First-principles data

According to HSE06, the (010) surface of YPdGa2 (Cmcm) (5.0 Å film) has a work function Φ of 3.43 eV.
At the vdW-DF3-opt1 level, Pt3Cu4Al (#160) (remark: doubtful: it includes the strain energy of another functional's geometry) shows a formation energy per atom of -0.11 eV per atom.